Crystal	Symmetry	System	Theory	Remark	Result
Al₅Ni	#12	(001)-plane biaxial strain: +3%	GGA-PBEsol	-	DOS near EF (about ±0.2 eV) 0.406 states/eV per atom; half-trace of the in-plane stress tensor (compression negative) 3.971 GPa
Al₂CuPt	#4	applied [100]–[010] shear of +3.6%	r²SCAN	-	DOS near EF (about ±0.2 eV) 0.237 states/eV per atom
SnFeCa₂O₆	#123	at the lattice parameters of Sr₂FeSnO₆	DFT-LDA	doubtful	DOS near EF (about ±0.2 eV) 0.111 states/eV per atom; spin polarization P close to the Fermi level -16.70 %
Si₃CGe₂	#156	(0001)-plane biaxial strain: +3%	optB88-vdW	-	DOS near EF (about ±0.2 eV) 0.082 states/eV per atom
GeHf₂C₂Sn	#156	-	PW91	-	DOS near EF (about ±0.2 eV) 0.329 states/eV per atom
TiGeS₂Se₂	-	freestanding sheet	GGA-PBEsol	doubtful	DOS near EF (about ±0.2 eV) 0.186 states/eV per atom
Pd4GeSi3	Pm	-	GGA-PBE	-	DOS near EF (about ±0.2 eV) 0.267 states/eV per atom
nickel monosilicide	#216	P = 12 GPa	WC	-	DOS near EF (about ±0.2 eV) 0.437 states/eV per atom; average band velocity magnitude at EF 9.041 10⁵ m/s
Nb3N2	R-3m	-	GGA-PBEsol	-	DOS near EF (about ±0.2 eV) 0.447 states/eV per atom
MoWTaN₃	#146	(0001)-plane biaxial strain: +4.5%	r²SCAN	doubtful: the average over energy may be far from the value at the Fermi level itself, and can even change the other way	DOS near EF (about ±0.2 eV) 0.515 states/eV per atom
MoTa₂C₃	#139	-	GGA-PBEsol	-	DOS near EF (about ±0.2 eV) 0.373 states/eV per atom
NiCoW₂	#123	at the lattice parameters of Fe₂CoNi	GGA-PBE	-	DOS near EF (about ±0.2 eV) 1.164 states/eV per atom
TiHfN	#65	(100)-plane biaxial strain: -2%	GGA-PBEsol	-	DOS near EF (about ±0.2 eV) 0.436 states/eV per atom; energy relative to the unstrained structure 18.86 meV atom⁻¹; half-trace of the in-plane stress tensor (compression negative) -11.13 GPa
ordered Sn₀.₅Ge₀.₅	#119	P = 4 GPa	GGA-PBEsol	-	DOS near EF (about ±0.2 eV) 0.401 states/eV per atom; average band velocity magnitude at EF 13.08 10⁵ m/s
WTaN₂	#123	at the lattice parameters of TaNbN₂	DFT-LDA	-	DOS near EF (about ±0.2 eV) 0.563 states/eV per atom
Fe4CoNi	Pm	+6.75% shear strain between [100] and [010]	vdW-DF-C09	-	DOS near EF (about ±0.2 eV) 0.952 states/eV per atom; spin polarization P close to the Fermi level -35.54 %; maximum atom-resolved spin moment 2.509 μB
Ni₄HfCaSi₄	#12	-	GGA-PBEsol	-	DOS near EF (about ±0.2 eV) 0.609 states/eV per atom
MoRu₂Si₆	#139	-	r²SCAN	-	DOS near EF (about ±0.2 eV) 0.407 states/eV per atom
hexagonal molybdenum monophosphide	-	-	r²SCAN	-	DOS near EF (about ±0.2 eV) 0.376 states/eV per atom; average band velocity magnitude at EF 6.365 10⁵ m/s
W₂TiN₃	#139	-	GGA-PBEsol	-	DOS near EF (about ±0.2 eV) 0.501 states/eV per atom
Ta4NbC5	R-3m	-3% uniaxial strain along [0001]	GGA-PBE	-	DOS near EF (about ±0.2 eV) 0.356 states/eV per atom; energy relative to the unstrained structure 14.30 meV atom⁻¹; axial stress under uniaxial loading (tensile positive) -13.65 GPa
vanadium hemicarbide	#164	-	RPBE	-	DOS near EF (about ±0.2 eV) 0.510 states/eV per atom; average band velocity magnitude at EF 2.092 10⁵ m/s
SbScSeTe₂	#160	-	PBE+D3(BJ)	doubtful	DOS near EF (about ±0.2 eV) 0.021 states/eV per atom
TiNbMo2	Imm2	-0.8% uniaxial strain along [100]	GGA-PBE	-	DOS near EF (about ±0.2 eV) 0.861 states/eV per atom; average band velocity magnitude at EF 4.263 10⁵ m/s; energy relative to the unstrained structure 0.652 meV atom⁻¹; axial stress under uniaxial loading (tensile positive) -1.938 GPa